Computed values

Task: estimate the DFT (PBEsol) result for Cs2S3 (#36) ((010)-plane biaxial strain: -2%).
Answer: d_max from S to its first coordination shell 2.090 Å and out-of-plane strain normal to (010) 1.968 %

Task: estimate the DFT (PBEsol) result for ordered Hg0.25Zn0.75S0.75Te0.25 (#8) (-1.5% uniaxial strain parallel to [001]).
Answer: d_max from S to its first coordination shell 2.550 Å and average strain perpendicular to the loading direction 0.440 %

Q: What does r2SCAN meta-GGA give for CdHgSSe (Pmm2) (+3.6% biaxial strain in the (001) plane)?
A: The d_max from S to its first coordination shell is 2.605 Å and the out-of-plane strain normal to (001) is -5.698 %.

Q: What does PBE+D3(BJ) give for Mo3VS8 (#44)?
A: The d_max from S to its first coordination shell is 2.398 Å.

Q: What does DFT (PBE) give for La4S5O (#8) ((001)-plane biaxial strain: -3.6%)?
A: The d_max from S to its first coordination shell is 3.418 Å and the out-of-plane strain normal to (001) is 4.124 %.

Task: estimate the DFT (PBE) result for TiSnS4 (#74).
Answer: d_max from S to its first coordination shell 2.635 Å

Q: What does r2SCAN meta-GGA give for MoSnS4 (Cmmm) (at 3 GPa)?
A: The d_max from S to its first coordination shell is 2.875 Å and the volumetric change is -2.998 %.

Q: What does DFT-LDA give for Pb4SSeTe2 (C2/m) (+0.75% uniaxial strain along [100])?
A: The d_max from S to its first coordination shell is 2.965 Å and the average strain perpendicular to the loading direction is -0.256 %.

Task: estimate the r2SCAN+rVV10 result for MnPS3 (C2/m) (+0.75% uniaxial strain along [010]).
Answer: d_max from S to its first coordination shell 2.027 Å and average strain perpendicular to the loading direction -0.152 %

Q: What does DFT (PBE) give for Zn3S2Se (#21) (+2.4% uniaxial strain parallel to [010])?
A: The d_max from S to its first coordination shell is 2.432 Å and the average strain perpendicular to the loading direction is -0.619 %.

Q: What does DFT (PBEsol) give for BeS2 (#66) ((001)-plane biaxial strain: +3%)?
A: The d_max from S to its first coordination shell is 2.124 Å and the out-of-plane strain normal to (001) is -2.330 %.

Task: estimate the DFT (PBEsol) result for ordered Cd0.75Hg0.25S0.25Te0.75 (#6) ((100)-plane biaxial strain: +1%).
Answer: d_max from S to its first coordination shell 2.660 Å and out-of-plane strain normal to (100) -0.788 %

Q: What does DFT (PBEsol) give for AlTaS4 (#65) (-1% uniaxial strain parallel to [100])?
A: The d_max from S to its first coordination shell is 2.533 Å and the average strain perpendicular to the loading direction is 0.148 %.

Q: What does r2SCAN meta-GGA give for ordered InTe0.5S0.5 (#69) ((100)-plane biaxial strain: +1%)?
A: The d_max from S to its first coordination shell is 2.504 Å and the out-of-plane strain normal to (100) is -0.405 %.

Task: estimate the r2SCAN meta-GGA result for Pb2Sn4SSe5 (Cm) (-1% uniaxial strain along [001]).
Answer: d_max from S to its first coordination shell 3.188 Å and average strain perpendicular to the loading direction 0.220 %

Task: estimate the DFT (PBE) result for AuSbS2 (#12) (under 4 GPa pressure).
Answer: d_max from S to its first coordination shell 2.765 Å and volumetric change -7.630 %

Task: estimate the DFT (PBE) result for AuCu2AsSe3S (Cm) (+1.5% uniaxial strain along [001]).
Answer: d_max from S to its first coordination shell 2.508 Å and average strain perpendicular to the loading direction -0.578 %

Q: What does DFT (PBE) give for Na2KS3 (#38) (+2.25% uniaxial strain parallel to [100])?
A: The d_max from S to its first coordination shell is 2.154 Å and the average strain perpendicular to the loading direction is -0.478 %.